Calculated properties

Q: What does PBEsol give for a neutral Ti monovacancy (6-fold site) in rhombohedral Ti3Nb2Al2C3 (R-3m) (40-atom cell)?
A: The density of states within about 0.4 eV of the Fermi energy is 0.337 states/eV per atom.